α-cristobalite SiO2(101) with 4.9 single silanols per nm², reaction O-SiH(NMe2)2* + O3 → O-Si(NMe2)2(OOOH)* (oxidant's insertion; following O-H* + SiH(NMe2)3 → O-SiH(NMe2)2* + HNMe2; the grafted Si is bonded to one O of the surface), 1.63 nm² cell | r2SCAN+rVV10 | transition-state interatomic distance of the Si–O bond made in the reaction 3.52 Å | transition-state interatomic distance of the H–O bond made in the reaction 1.37 Å | d(Si–H) at the TS (bond cleaved) 1.64 Å | lower-bound estimate of the transition structure's imaginary frequency 657 cm^-1